First-principles data

| Compound | Symmetry | System | Functional | WF [eV] |
|---|---|---|---|---|
| Ba3Sr4 | I4/mmm | (101) surface, 14.2 Å film | hybrid DFT (HSE06) | 2.46 |
| LaRu2GeSi(100) surface | I4mm, tetragonal | 4.2 Å thick | DFT (PBEsol) | 4.20 |